formula; space group; system; functional; remark; result
WTaAs3; No. 12; (100) surface, 5.5 Å film; DFT (PBEsol); -; DOS near EF (about ±0.2 eV) 0.571 states/eV per atom
CaIrSn; -; (100) film, about 11 Å thick (on the ordered crystal's own axes); DFT (PBEsol); -; DOS near EF (about ±0.2 eV) 0.598 states/eV per atom
Mn3Co; -; slab cut parallel to the (0001) plane, about 8 Å thick, with Ni for the outermost Co; v2-sregTM; -; DOS near EF (about ±0.2 eV) 1.066 states/eV per atom
CoNi3; Imm2; (100) surface, 7.3 Å film; hybrid DFT (HSE06); doubtful: the run may have ended in a false, metastable or unconverged electronic or spin state; "DOS near EF (about ±0.2 eV) 0.183 states/eV per atom; spin polarisation near the Fermi level 39.95 %; highest spin moment of any atom 2.308 μ_B"
YTaAl; No. 129; (100) surface, 8.1 Å film; HSE12; -; DOS near EF (about ±0.2 eV) 0.647 states/eV per atom
SrRh2Sn2; No. 139; -; rev-vdW-DF2; -; DOS near EF (about ±0.2 eV) 0.420 states/eV per atom
NbVMo2B4; No. 38; (010) surface, 7.9 Å film; r2SCAN+SOC; -; DOS near EF (about ±0.2 eV) 0.703 states/eV per atom
Y2CuTe; -; slab cut parallel to the (010) plane, about 11 Å thick (on the ordered crystal's own axes); DFT (PBEsol); -; DOS near EF (about ±0.2 eV) 0.762 states/eV per atom
TiIrPt; No. 194; (11-20) surface, 8.7 Å film; DFT (PBEsol); -; DOS near EF (about ±0.2 eV) 0.684 states/eV per atom
Sc3HfSn2C2; P3m1; (11-20) surface, 6.7 Å film; DFT (PBEsol); -; DOS near EF (about ±0.2 eV) 0.502 states/eV per atom
NiAs-type cobalt(II) sulfide; -; (10-10) surface, 5.7 Å film; DFT (LDA); -; DOS near EF (about ±0.2 eV) 1.109 states/eV per atom
V5Ru2; No. 12; (100) surface, 9.3 Å film; hybrid DFT (HSE06); -; DOS near EF (about ±0.2 eV) 0.631 states/eV per atom
cerium monoxide; No. 225; -; DFT (LDA); -; "DOS near EF (about ±0.2 eV) 1.893 states/eV per atom; average electron speed at the Fermi level 1.442 10⁵ m/s"
ordered Zr2.5Ti0.5Zn2; No. 123; (110) surface, 9.2 Å film; r2SCAN+rVV10; -; DOS near EF (about ±0.2 eV) 0.827 states/eV per atom
Fe5Co3PdNi; No. 99; (110) surface, 3.8 Å film; vdW-DF; -; "DOS near EF (about ±0.2 eV) 0.751 states/eV per atom; spin polarisation near the Fermi level -65.16 %; highest spin moment of any atom 2.965 μ_B"
yttrium disilicide; No. 191; (10-11) surface, 15.7 Å film; HISS; -; DOS near EF (about ±0.2 eV) 0.438 states/eV per atom